compound & system & theory & remark & result \\
\hline
m-phase HfO₂ (P21/c) containing yttrium at 9.38% and vanadium at 9.38% of all cations & relaxed lattice parameters and positions (zero stress), one Hf₂₆Y₃V₃O₆₄ SQS, no configurational averaging & hybrid DFT (HSE06) & - & mean static relative permittivity at constant strain 20.9; minimum principal static dielectric constant (clamped, constant strain) 16.1; intermediate principal static dielectric constant (strain-clamped) 21.7; maximum principal value of the clamped static dielectric tensor (constant strain) 24.9 \\
16-formula-unit rock-salt MgO cell with 2 B on the Mg sublattice and 1 empty Mg site & lowest arrangement found, stress-free, space group Fmm2, pseudocubic axes a ≤ b ≤ c, single domain at 0 K and fixed strain & DFT (PBEsol) & the same calculation in r2SCAN+rVV10 missed its lab check; r2SCAN+rVV10 misses the rise in permittivity seen in real (Be,Mg)O films & mean static relative permittivity 10.0; εs along a 8.93; static dielectric constant along b 8.93; static permittivity εc 12.3 \\